| Formula | Space group | System | Functional | Remark | Result |
|---|---|---|---|---|---|
| Fe3Co | Cmmm | (010) surface, 7.9 Å film | PBEsol | - | electron work function 5.02 eV |
| TiSnS3Se | P3m1 | Br substituting for Se, 1 in 4 | r²SCAN+D3(BJ) | doubtful | net spin magnetisation per cell 0.135 μ_B; maximum site-projected spin moment 0.053 μ_B |
| C54 TiSi2 | Fddd | neutral B interstitial, 36-atom cell | optB86b-vdW | - | N(E) within ~0.4 eV of E_F 0.311 states/eV per atom |
| orthorhombic WP₂ | - | neutral P monovacancy (4-fold site), 36-site supercell, μ_W at the W-rich limit | optB88-vdW | doubtful: it includes the strain energy of another functional's geometry | formation energy E_f 2.38 eV |
| Ti4CN | Cmmm | W substituting for Ti (next to 2 C and 1 N), 1 in 16 | PBEsol | - | a 6.988 Å; b-axis lattice constant 6.982 Å; lattice parameter c 3.048 Å; mean dopant–neighbour distance over the 3 closest atoms 2.080 Å; relative variation of the volume per atom -0.341 % |
| TaNb₃AsP₃ | Cm, #8 | - | PBEsol | doubtful | N(E) within ~0.2 eV of E_F 0.140 states/eV per atom |
| La3CuGeSe7 | P63 | Sb substituting for Se (site 1 of 3), 1 in 14 | PBEsol | - | a 10.71 Å; lattice parameter c 6.131 Å; mean shortest interatomic distance from the doping site 2.503 Å; relative variation of the volume per atom 2.240 % |
| PdNiGeSi | Pm, #6 | substitutional Bi on the Ge site (next to 2 Ge, 2 Ni and 4 Pd), 1 in every 8 substituted | PBEsol | - | energy of substitution 1.52 eV |
| Mg2TaMoO6 | R3 | - | HSE06@PBE | not the ground state | calculated largest E_g near the Fermi energy 2.506 eV; calculated highest occupied to lowest unoccupied eigenvalue gap 2.506 eV; maximum site-projected spin moment 2.244 μ_B |
| Ga₂TeS | - | 2D form | LDA | doubtful | valence band maximum below the vacuum level 5.34 eV |
| HfZrSSe₃ | P3m1, #156 | substitutional Te on the Se site (site 1 of 3), 1 in every 12 substituted | PBE+D3(BJ) | - | a 3.708 Å; lattice parameter c 12.06 Å; mean dopant–neighbour distance over the 3 closest atoms 2.863 Å; relative variation of the volume per atom 1.368 % |
| GeBiTe₂ | P2/m, #10 | (110) facet, 9.2 Å slab | PBE | doubtful | N(E) within ~0.2 eV of E_F 0.569 states/eV per atom |
| W3MoTe8 | Pm | - | LDA | - | N(E) within ~0.4 eV of E_F 0.315 states/eV per atom |
| Pb2CSe2 | I-4m2 | N substituting for C, 1 in 5 | PBE+D3(BJ) | - | N(E) within ~0.4 eV of E_F 0.334 states/eV per atom |
| Zn₃S₂Se | R3m, #160 | (112̄0) facet, 7.7 Å slab | LDA | - | valence band maximum below the vacuum level 6.12 eV |
| PdNiInSb | Pmn2₁, #31 | (100) facet, 3.6 Å slab | optB88-vdW | - | electron work function 4.27 eV |